Calculated properties

Compound; Symmetry; Case; Method; Frequency of the lowest Γ-point optical mode (negative values denote imaginary frequencies) [cm-1]
Sr2CuO3; Immm; -2% uniaxial strain along [001]; PET-MAD-S 1.6 (machine-learned potential); 121.0